Simulation summary

MgCd3SeTe3 (11-20) surface [P3m1, no. 156], 11.3 Å thick
functional: DFT-LDA
IP: 5.59 eV

Cs2CuMnCl6 [I4/mmm], (100) surface, 3.6 Å film
functional: HSE
theoretical energy band gap: 2.35 eV

intermetallic NiAl5 (110) surface [P4/mmm, no. 123], 5.9 Å thick
functional: GGA-PBEsol
remark: doubtful
electronic density of states near the Fermi level (within about 0.2 eV): 0.485 states/eV per atom

aluminum hafnium niobium oxide AlHfNbO6 [P42nm, no. 102], neutral antisite Nb on the Hf sublattice (NbHf), 36-atom host supercell
functional: HSE
theoretical maximum gap around the Fermi energy: 2.155 eV
theoretical electronic gap between occupied and empty levels: 1.549 eV
total magnetization of the cell: 1 μB
highest spin magnetic moment among all atomic sites: 0.328 μB